MgHg5S5Se (Cm) was studied in DFT (PBEsol), where its Debye temperature from elastic constants equals 170.7 K.
TaRu2 (Cmmm) was studied in HSE12, where its Debye temperature from elastic constants equals 379.9 K.
MgHf2Ir (Fm-3m) was studied in DFT (PBEsol), where its Debye temperature from elastic constants equals 190.2 K.
TiSi2C3 (P3m1) was studied in DFT (PBEsol), where its Debye temperature from elastic constants equals 720.2 K.
Within DFT (PBEsol), Zr2WSi6 (C222) is found to have a Debye temperature from elastic constants of 583.4 K.
Li2Zn2PSb (R3m) was studied in DFT (r2SCAN), where its Debye temperature from elastic constants equals 364.1 K.
LaYMn2Rh2P4 (C222) was studied in DFT (PBEsol), where its Debye temperature from elastic constants equals 477.9 K.
Ca8ZnAg3 (P422) was studied in PET-OMat-S (machine-learned potential), where its Debye temperature from elastic constants equals 210.5 K.